{"formula": "amorphous InGaZnO₄ generated with a cooling rate of 3 K/ps", "case": "O atom (neighbours Ga at 1.94 Å (which has 5 O), Zn at 2.06 Å (4 O), In at 2.25 Å (5 O), In at 2.31 Å (5 O); 2.73 Å from the defect) at an O vacancy holding one H (charge +1; as H on metal; the missing O was bonded to 3 In and 1 Zn; nearest metals Zn at 2.0 Å, In at 2.0 Å, In at 2.7 Å, In at 3.1 Å and Ga at 3.3 Å)", "xc": "DFT-r2SCAN", "remark": "not checked against measurements; a learned potential made the glass; without the cell's charged background, about 0.2 eV higher per unit of positive charge; with the core hole its sign may differ", "initial-state contribution to the O 1s binding energy shift from the average over O atoms in the defect-free film [eV]": 0.36, "defect-induced initial-state shift in the O 1s binding energy of the same atom [eV]": 0.27}